DFT results

According to r2SCAN+rVV10, antipolar orthorhombic (Pbca) Hf0.5Zr0.5O2 with Zn on 3.12% of the cation sites and W on 3.12% of the cation sites (stress-free, one quasi-random Hf15Zr15ZnWO64 cell) has an effective coordination number of Zn of 5.8, a mean bond length of Zn of 2.150 Å, an effective coordination number of Hf of 6.8, a mean bond length of Hf of 2.133 Å, an effective coordination number of Zr of 6.8 and a mean bond length of Zr of 2.143 Å. At the r2SCAN+rVV10 level, rock salt ZnO with S on 4.17% of the anion sites (Zn$_{48}$O$_{46}$S$_2$ supercell, cell shape and volume relaxed to zero stress) shows an effective coordination number of Zn of 5.9, a mean bond length of Zn of 2.138 Å, an effective coordination number of O of 5.9, a mean bond length of O of 2.133 Å, an effective coordination number of S of 6.0 and a mean bond length of S of 2.314 Å. At the r2SCAN+rVV10 level, rock salt Zn0.67Mg0.33O with La on 8.33% of the cation sites and compensating vacancies on 4.17% of the cation sites (stress-free, one quasi-random Zn26Mg16La4O48 cell) shows an effective coordination number of Zn of 5.3, a mean bond length of Zn of 2.107 Å, an effective coordination number of Mg of 5.7, a mean bond length of Mg of 2.108 Å, an effective coordination number of La of 5.3 and a mean bond length of La of 2.339 Å. At the r2SCAN+rVV10 level, ZB ZnO containing 4.17% sodium and 4.17% indium (cation basis) (fully relaxed, single Zn$_{44}$Na$_2$In$_2$O$_{48}$ SQS) shows an effective coordination number of Zn of 4.0, a mean bond length of Zn of 1.967 Å, an effective coordination number of In of 4.0, a mean bond length of In of 2.059 Å, an effective coordination number of Na of 4.0 and a mean bond length of Na of 2.185 Å. At the r2SCAN+rVV10 level, rock salt ZnO with Li on 8.33% of the cation sites and Al on 8.33% of the cation sites (stress-free, one quasi-random Zn40Li4Al4O48 cell) shows an effective coordination number of Zn of 5.9, a mean bond length of Zn of 2.115 Å, an effective coordination number of Al of 6.0, a mean bond length of Al of 1.945 Å, an effective coordination number of Li of 5.8 and a mean bond length of Li of 2.151 Å.